compound	space group	case	theory	remark	result
InGa3Se3S	Pm, No. 6	2D sheet, 1-layer-thick film	r2SCAN+D3(BJ)	-	formation enthalpy -0.63 eV/atom
Cu5Al	P-62m	(10-10) surface, 11.5 Å film	HSE06 hybrid DFT	-	calculated E_gap 0.00 eV
FeGe2	I4/mcm	Ta substituting for Ge, 1 in 16	DFT (PBEsol)	-	electronic DOS in a window of about ±0.4 eV centered on the Fermi energy 0.592 states/eV per atom; spin polarisation in the vicinity of the Fermi level -27.75 %; cell spin magnetic moment 7.244 μ_B; largest on-site spin moment 1.293 μ_B
V3Al(110) surface	P4/mmm, No. 123	8.6 Å thick	DFT-LDA	-	electronic DOS in a window of about ±0.2 eV centered on the Fermi energy 1.097 states/eV per atom
Hf2TaS5Te	P1	Se substituting for S (site 2 of 5), 1 in 20	PET-OMat-S (machine-learned potential)	doubtful: it includes the strain energy of another functional's geometry	ΔE_sub 0.42 eV
GeSi3C3Sn	P1, No. 1	As dopant on a C site (AsC) (site 6 of 6), 1 out of 12	DFT-LDA	doubtful: it includes the strain energy of another functional's geometry	ΔE_sub 0.57 eV
RuRh6Pd	P4/mmm, No. 123	neutral Rh vacancy (VRh) (next to 2 Pd, 8 Rh and 2 Ru), 32 atoms per supercell	DFT-LDA	-	electronic DOS in a window of about ±0.4 eV centered on the Fermi energy 1.290 states/eV per atom
Pb5HgSe6	C2/m	-	DFT (PBEsol)	-	volume per atom 27.5 Å³ per atom
NbIrCo2	P4/mmm, No. 123	Mn dopant on a Co site (MnCo), 1 out of 16	DFT (PBEsol)	-	ΔE_sub 0.28 eV
GaSb	-	Rh dopant on a Ga site (RhGa), 1 out of 16	DFT-LDA	doubtful: it includes the strain energy of another functional's geometry	ΔE_sub 1.63 eV
LaAuO3	P21/m	(100) surface, 7.6 Å film	HSE06 hybrid DFT	-	EA 1.86 eV
CaYPt4In2	P-6m2, No. 187	neutral antisite In on the Y sublattice (InY), 32-atom cell, μi = μi(pure element)	MS1	doubtful: it includes the strain energy of another functional's geometry	E_f 2.50 eV